Computed values

When LiSrSb (Pnma, #62) (temperature: 300, doping: 20) is calculated with scattering in proportion to the density of states in r2SCAN with spin-orbit coupling, the Seebeck coefficient with 10²⁰ electrons per cm³ at 300 K, with scattering in proportion to the density of states is -34 μV/K and the Seebeck coefficient with 10²⁰ holes per cm³ at 300 K, with scattering in proportion to the density of states is 29 μV/K. When Y5GaSe5 (C2/m) (temperature: 300) is calculated with Boltzmann equation in r2SCAN (remark: without scattering by electrons; metallic, and in good metals electrons carry most of the heat; the lattice part leaves out scattering by electrons, so may be too high), the mean lattice thermal conductivity at 300 K by the Boltzmann equation in r2SCAN is 7.15 W/(m K), the lattice thermal conductivity in its worst direction at 300 K by the Boltzmann equation in r2SCAN is 5.78 W/(m K) and the ratio of the best direction's lattice thermal conductivity to the worst's at 300 K by the Boltzmann equation in r2SCAN is 1.60. When TiW23Rh48 (Pm) is calculated with r2SCAN meta-GGA, the shear modulus is 148 GPa and the Young's modulus is 382 GPa. When Ta₁₁Ru₄ (P4₂/mnm, #136) is calculated with r2SCAN meta-GGA, the volume is 16.9 Å³/atom.